When AlMe3 adsorbed on bare Cu(110) (intact molecule, surface coverage 0.93 nm^-2) is calculated with rev-vdW-DF2 (remark: the same calculation in r2SCAN+rVV10 missed its lab check), the binding energy relative to ½ Al2Me6(g) (negative = more stable than the free dimer) is -0.93 eV.

When AlCl3 on the monoclinic HfO2(-111) facet, hydroxylated with 2.3 terminal and 2.3 bridging OH per nm² and carrying 2.3 H2O per nm² (intact molecule, surface coverage 0.76 nm^-2) is calculated with HSE06-D3//r²SCAN+rVV10 (remark: not checked against measurements; a bond of the surface opens), the adsorption energy with respect to 1/2 Al2Cl6(g) is -2.49 eV.

When AlMe3 adsorbed on hydroxylated MgO(111), with 13.1 bridging OH per nm² (intact molecule, surface coverage 1.09 nm^-2) is calculated with ωB97M-V//r²SCAN+rVV10 (remark: not checked against measurements), the binding energy relative to ½ Al2Me6(g) (negative = more stable than the free dimer) is -1.18 eV.

When the reaction GaCl(g) → GaCl* (adsorption of a growth species) on clean GaN(0001)-(2×2) surface with Ga adatoms (1.05 nm² supercell) is calculated with RPBE//r²SCAN+rVV10 (remark: not checked against measurements), the adsorption energy (negative values indicate binding) is -1.07 eV.

When AlCl3 adsorbed on Si(100)-(2×1) with one NH2 and one H per dimer, all NH2 on the same side of the row (intact molecule, surface coverage 0.85 nm^-2) is calculated with ωB97M-V//r²SCAN+rVV10 (remark: not checked against measurements), the adsorption energy with respect to 1/2 Al2Cl6(g) is -1.47 eV.

We ran rev-vdW-DF2//r²SCAN+rVV10 on the reaction InCH3(g) → InCH3* (adsorption of a growth species) on AlN(10-10) clean surface (1.23 nm² supercell) (remark: not checked against measurements) and found that its adsorption energy (negative values indicate binding) is -1.89 eV.

We ran ωB97M-V//r²SCAN+rVV10 on AlMe2Cl adsorbed on amorphous InGaZnO4 with 6.9 OH per nm² (intact molecule, surface coverage 0.86 nm^-2) (remark: not checked against measurements; one small patch, and a learned potential made the glass; the surface is metastable, as it has a lower form; a bond of the surface opens) and found that its ΔE_ads relative to ½ [Al(CH3)2Cl]2(g) is -1.58 eV.

When AlCl3(ads) on clean Ag(111) (intact molecule, surface coverage 0.87 nm^-2) is calculated with vdW-DF2 (remark: the same calculation in r2SCAN+rVV10 missed its lab check), the adsorption energy with respect to 1/2 Al2Cl6(g) is -0.14 eV.

When one Ne atom on free-standing monolayer 1H-MoS2 with O in place of one S of the upper face is calculated with r²SCAN+rVV10 (remark: r2SCAN+rVV10 missed its lab check on the few such cases measured), the adsorption energy (in its physisorption well on the upper side, negative if bound) is -0.076 eV.

When atomic S on the Si-terminated CoSi2(111) surface (2.0 S atoms/nm², most stable site) is calculated with BEEF-vdW on rescaled rev-vdW-DF2 geometries (remark: the same calculation in rev-vdW-DF2 missed its lab check on pure metals; the thin clean slab is slightly more stable with its upper planes slid), the reaction energy for H2S(g) → S(ads) + H2(g) (negative if exothermic) is -1.00 eV.

When atomic Si on the ferromagnetic Co(0001) surface (Si at its most stable site, 2.1 atoms/nm²) is calculated with BEEF-vdW on rescaled rev-vdW-DF2 geometries (remark: the same calculation in rev-vdW-DF2 missed its lab check on pure metals), the adsorption energy (Si taken from solid Si, negative if exothermic) is -0.15 eV.

We ran r²SCAN+rVV10 on the reaction GaCH3(g) → GaCH3* (adsorption of a growth species) on bare (110) face of GaP (cell area 1.25 nm²) (remark: not checked against measurements) and found that its adsorption energy (negative if bound) is -2.09 eV.